CCSD(T)//ωB97X-D3(BJ) predicts that the gas-phase dissociative ionization e⁻ + TiF(OH)2 → TiF(OH)⁺ + OH + 2 e⁻ (remark: not checked against measurements) has a thermodynamic threshold energy at 0 K of 12.62 eV.

r2SCAN gives GaAs (F-43m) with Se on 6.25% of the As sites (1.4×10²¹ cm⁻³) (periodic array of neutral dopants, at the undoped r2SCAN lattice, no spin-orbit coupling) (remark: the same calculation in HSE06 missed its lab check; the Fermi level is uncertain; the sampled k-points may miss some valleys) a Fermi energy measured from the top of the valence band of 1.809 eV and an energy upshift ΔE of the fundamental absorption edge of 0.968 eV.

r2SCAN with HSE06 band edges predicts that a P_{Zr} center in monoclinic ZrO₂ (remark: this method missed its lab check) has a most positive thermodynamically stable charge state of 1 e and a lowest stable charge state q of -1 e.

HSE06 on r2SCAN+rVV10 geometries gives oxygen-deficient ferroelectric o-phase HfO₂ (Pca2_1), uncompensated, O-site vacancy fraction 1.56% (clamped to the polar phase's (001) plane at -2% biaxial strain, in its own lowest orientation, Hf32O63 cell) (remark: not checked against measurements) a computed Eg (counting any defect levels) of 2.75 eV.

ωB97M-V//r2SCAN+rVV10 with a CCSD(T) cluster correction predicts that the etch step (*Si)3SiH + HF(g) → (*Si)3SiF + H2(g) (HF replacing H) on Si(111) terminated with one H per outermost Si atom (1.15 nm² cell) (remark: not checked against measurements) has an adsorption energy E_ads prior to reaction, with negative values for exothermic adsorption of -0.10 eV, a reaction energy from the separated reactants to the separated products of -0.91 eV, an E(adsorbed products) − E(separated reactants) of -0.96 eV and a desorption energy of the volatile product of 0.05 eV.

r2SCAN+rVV10 predicts that EtSH adsorbed on β-Si3N4(0001) with 6.0 NH2 and 6.0 NH per nm² (coverage 0.67 per nm², intact) has a net charge of the adsorbed species by Bader partitioning of -0.01 e and a vacuum level shift upon adsorption of -0.01 eV.

HSE06 gives polar orthorhombic (Pca21) Hf₀.₅Zr₀.₅O₂ with Ce on 12.5% of the cation sites (stress-free, one quasi-random Hf14Zr14Ce4O64 cell) (remark: not checked against measurements) an average high-frequency dielectric constant ε∞ of 4.68.

HSE06 on r2SCAN geometries predicts that an In atom (neighbours O at 2.14, 2.14, 2.19, 2.19, 2.25 and 2.29 Å; nearest metal Ga at 3.20 Å; 4.66 Å from the defect) at an O vacancy (charge +1; the missing O was bonded to 1 In and 2 Ga; nearest metals Ga at 1.8 Å, Ga at 2.1 Å, In at 2.6 Å, Ga at 3.3 Å and Zn at 3.6 Å) in amorphous indium gallium zinc oxide with an atomic ratio of In:Ga:Zn = 3:2:1 (remark: a learned potential made the glass; it may ionize in a larger cell; this form is never the stable one in HSE06) has a local s spin magnetization inside the PAW sphere of 0.004 electrons, a p component of the local spin magnetization in the PAW sphere of 0.001 electrons and a net spin of d character in the atom's projector augmented-wave sphere of 0.000 electrons.

r2SCAN+rVV10 predicts that bis(cyclopentadienyl)ruthenium adsorbed on a full inhibitor layer of trimethoxy(propyl)silane (bound by Si(nPr)(OMe)3 + H* → SiC5H13O2* + CH4O; 2.8 per nm²), less one molecule per cell, on amorphous SiO₂ with 4.1×10¹⁴ OH/cm² (1.45 nm² cell) (remark: not checked against measurements; one patch of a glass that a learned potential made; the slab has a lower form) has a molecular E_ads, negative for exothermic adsorption of -0.73 eV.

r2SCAN on r2SCAN+rVV10 geometries predicts that a surface Si atom (bonded to 4 Ti, and to Ge of the adsorbate; 0.1 Å above the adsorbate-free surface's top heavy atom) beside reacted GeH4 (split into GeH3 (on Si and Ti) and H (on Si and Ti)) on pristine C54 TiSi₂(001) (coverage 0.64 per nm²) (remark: the thin slab distorts; the surface is metastable, as it has a lower form; other products may be lower) has a ground-state QTAIM charge of Si of -0.37 e and a Bader charge on core-ionised Si, counting the hole's positive charge of -0.93 e.

rev-vdW-DF2 gives the decomposition of MoOCl₄* to MoOCl₃* + Cl* over silicon-terminated tetragonal MoSi₂(112) with preadsorbed molybdenum (19.4 atoms/nm²) (1.24 nm² cell) (remark: the saddle has no imaginary mode on a rigid slab; an earlier saddle may be higher) a Mo-Cl separation at the saddle point for the dissociating bond of 3.37 Å, a q_Bader(ads) at the TS of -1.96 e and a ΔZPE‡ (forward) of -0.01 eV.

TASK predicts that Si on Hf's site near the interface of amorphous HfO2 on amorphous InGaZnO4 (2.5 Å into the amorphous HfO2 from interface 2, at a site bonded to 6 O) (remark: one site in one model; shallow levels aren't counted; includes a wider rearrangement of the stack) has a stable charge state at the VBM of amorphous InGaZnO₄ of 2 e and a stable charge state at the CBM of amorphous InGaZnO₄ of 0.00 e.

r2SCAN-D4//ωB97X-D3(BJ) predicts that the homogeneous gas reaction in which BCl₃ and SiH₄ swap ligands to yield BHCl₂ and SiH₃Cl (remark: not checked against measurements) has a heat of reaction ΔH at 298 K of -9.8 kJ/mol.

optB88-vdW//rev-vdW-DF2 gives the reaction Ta(NH)F3* → TaNF3* + H* on N-terminated ε-TaN(10-11) (remark: the same calculation in rev-vdW-DF2 missed its lab check) an activation energy (Ea) relative to the adsorbed reactant state of 0.92 eV.

PBEsol + non-self-consistent spin-orbit coupling on rescaled r2SCAN geometries gives a freestanding (110) thin film (t = 0.45 nm) of Mo (#229) (2 atomic layers, 300 K, current along [1-1-1]) (remark: not checked against measurements) a ballistic Landauer conductance per width of 10.5 G₀/nm, a G_ballistic/A of 1.83 ×10¹⁵ S/m², a (G_bal/A)/(G_bal/A)_bulk of 1.43 and a conductivity normalised by its bulk value at the same constant τ of 1.13.

r2SCAN gives the asymmetric Σ3 [1-10] tilt boundary in NaCl-type TiC with (22-1) of one grain facing (001) of the other (remark: not checked against measurements) a grain boundary formation energy of 2.372 J m-2 and an excess volume per unit area of 0.29 Å.

LC-ωPBE-D3(BJ)/SMD//B3LYP-D4 predicts that Si(CH₃)₂(OH)–OH + HF (aqueous Si–O cleavage, low-k organosilicate cluster model) (3 further explicit waters, etchant at 1 mol/L, associative path) (remark: this method missed its lab check; the change with temperature is unreliable) has a log10 k (Eyring, per bond, k in s⁻¹, 80 °C, 1 M etchant) of -1.9.

r2SCAN+rVV10 gives wurtzite AlN doped with 16.7% In on the cation sites, with the dopants aligned in continuous columns along the c axis (stress-free, Al40In8N48 cell, lowest unconstrained path found for polarization reversal in 48 formula units) a cell volume per cation at the saddle point of 22.58 Å³, an axial ratio c/a at the transition state of 1.604 and a computed Eg (at the transition state) of 3.26 eV.

transition-state theory on optB88-vdW//r2SCAN+rVV10 predicts that bis(ethylcyclopentadienyl)ruthenium adsorbed on a full inhibitor layer of (dimethylamino)trimethylsilane (bound by SiMe3(NMe2) + H* → SiC3H9* + C2H7N; 2.5 per nm²), less one molecule per cell, on native-oxide model for ruthenium consisting of a disordered RuO₂ layer on Ru(0001) with 3.8 OH per square nanometre (1.57 nm² cell, gas at 10 Pa) (remark: not checked against measurements; its electronic state is in doubt; one patch of a glass that a learned potential made; with estimated vibrations) has a log₁₀ of the equilibrium fractional surface coverage of the undissociated molecule at 250 °C, reactions excluded of -4.7.

RPBE + transition-state theory with r2SCAN vibrations gives AuAl (#11) (0.2 at.% excess Au, cell with β = 92°) (remark: the same calculation in r2SCAN missed its lab check on diffusion in compounds; a lower path may exist) a Arrhenius activation energy at 300 °C of the net-transport (not tracer) diffusivity of whole formula units (across (100)) of 0.84 eV, a log10 of the net-transport (not tracer) diffusivity of whole formula units in cm²/s at 100 °C (across (100)) of -16.7, a log10 of the net-transport (not tracer) diffusivity of whole formula units in cm²/s at 300 °C (across (100)) of -12.5 and a log10 of the net-transport (not tracer) diffusivity of whole formula units in cm²/s at 400 °C (across (100)) of -11.4.

r2SCAN ΔSCF on r2SCAN+rVV10 geometries gives a surface Al atom (bonded to 9 Al, and to Ru of the adsorbate; 0.2 Å above the adsorbate-free surface's top heavy atom; one of 3 alike) beside the adsorbed product of the step Ru(dmbd)(CO)3 → Ru(dmbd)(CO)2* + CO* (dmbd = 2,3-dimethylbutadiene) on clean Al(111) (coverage 0.91 per nm²) (remark: its lab check passed, but had no case like this; the product may have lower forms) an EB(Al 2p3/2) (EF = 0, calibrated to one experimental line) of 72.84 eV, a ΔBE(Al 2p3/2) vs. the substrate peak of 0.19 eV, an initial-state contribution to the Al 2p3/2 core-level shift relative to the substrate peak of 0.26 eV and a relaxation contribution to the Al 2p3/2 chemical shift with respect to the substrate peak of -0.07 eV.

HSE06 predicts that lithium- and boron-codoped wurtzite ZnO, with 4.17% and 4.17% of cation sites occupied, respectively (stress-free, one quasi-random Zn44Li2B2O48 cell) (remark: the same calculation in r2SCAN+rVV10 missed its lab check) has a high-frequency dielectric constant perpendicular to the c axis of 3.66 and an ε∞,∥ of 3.71.

r2SCAN+rVV10 gives a C atom (in C4H10Ga; bonded to 2 H, C and Ga; one of 2 alike) of reacted GaEt3 (split into C4H10Ga (on Al and Ni) and C2H5 (on Al and Ni)) on clean (110) surface of NiAl (coverage 1.08 per nm²) (remark: other products may be lower) a shortest C–H bond length of 1.09 Å, a longest C–H bond of 1.10 Å, a d_C-C of 1.53 Å, an interatomic distance between bonded C and Ga atoms of 2.01 Å and a height h above the top non-H atom of the adsorbate-free slab of 3.2 Å.

BEEF-vdW on rev-vdW-DF2 geometries gives an ordered monolayer of the thiol C6H6S (R-SH → RS* + ½ H2, R = phenyl) on clean Pt(111) (5 molecules per nm², 2 per cell) (remark: this kind of calculation missed its lab check; such changes were mostly too negative) a Φ_coated − Φ_uncoated of -2.28 eV.

r2SCAN gives one hydrogen atom captured by a single vacancy in Ta (#229) (H next to 5 Ta) (remark: rough, from a coarse k-mesh) a V_rel of -6.5 Å³.

r2SCAN-D4//ωB97X-D3(BJ) predicts that the gas-phase ion-pair formation e⁻ + Si2Me6 → SiMe2(SiMe3)⁺ + CH3⁻ + e⁻ (remark: not checked against measurements) has a thermodynamic threshold energy at 0 K of 9.72 eV.

PBEsol on rescaled r2SCAN geometries gives a freestanding (110) thin film (t = 0.63 nm) of RuAl (#221) (3 atomic layers, with 7.9 Cl atoms/nm² adsorbed in an ordered layer on the top face) (remark: functionals differ widely on its moments) a maximum atomic magnetic moment of 0.00 μ_B.

r2SCAN+rVV10 predicts that a short-circuited NbN(111)/AlN(0001)/NbN(111) capacitor with a wurtzite film and N-terminated electrodes (8 cation planes thick, rock-salt NbN strained to fit the film, abrupt single-domain model, planes counted from the interface that the polarization points away from) (remark: not checked against measurements; an electrode reconstructed) has a N(EF) in cation plane 1 of 0.0014 per eV per cation, a N(EF) in cation plane 2 of 0.00024 per eV per cation, a N(EF) in cation plane 3 of 4.6e-05 per eV per cation, a N(EF) in cation plane 4 of 1.1e-05 per eV per cation, a N(EF) in cation plane 5 of 9e-06 per eV per cation and a N(EF) in cation plane 6 of 3e-05 per eV per cation.

ωB97M(2) with measured sublimation enthalpies and rev-vdW-DF2's formation energy of the solid gives the reaction Cu(P(CH3)3)(acac)(g) + 34 Al(CH3)2Cl(g) → CuAl2(s) + 15 AlH(CH3)2(g) + 17 Al(CH3)Cl2(g) + P(CH3)3(g) + CH2CCHCCH(g) + 3/2 C2H2(g) + 2 CO(g) + 16 CH3(g) (acac: acetylacetonate) (remark: the same calculation in ωB97M-V missed its lab check) a heat of reaction at 298 K (ΔH) of 48.34 eV.

r2SCAN ΔSCF on r2SCAN+rVV10 geometries gives a C atom (in C4H10Al; bonded to 2 H, C and Al; C-C 1.53 Å, C-Al 1.98 Å) of reacted AlEt3 (split into C4H10Al (on Co) and C2H5 (on Co)) on clean Co(0001) (coverage 1.19 per nm²) (remark: not checked against measurements; other products may be lower; the hole is probably overscreened in this small cell) a core-level C 1s binding-energy shift (relative to C bonded to 2 H, C and Al in gaseous AlEt3, after adding the adsorbate-free surface's work function) of -0.84 eV and a final-state (screening) part of the C 1s shift (relative to C bonded to 2 H, C and Al in gaseous AlEt3, after adding the adsorbate-free surface's work function) of -1.94 eV.

r2SCAN ΔSCF gives Zn on Ti's site in anatase TiO2 (I41/amd) (charge -2, atom: Ti with 6 O at 1.86 to 2.03 Å, 3.0 Å from the defect) (remark: such values missed their lab check, which had only other elements) a Ti 2p binding energy shift with respect to the pristine bulk of -0.34 eV, an initial-state contribution to the Ti 2p core-level shift relative to the perfect crystal of -0.37 eV and a screening contribution to the Ti 2p binding-energy shift with respect to the pristine crystal of 0.03 eV.

RPBE//rev-vdW-DF2 predicts that CHC-covered Si-terminated MnP-type RhSi(011) (cell setting b < a < c) (1.58 nm² cell) (remark: not checked against measurements; the surface itself rearranges; at best metastable in rev-vdW-DF2) has an average formation energy per adsorbate at a coverage of 12.6 nm⁻², relative to gas-phase CH₄ and H₂ of 5.03 eV.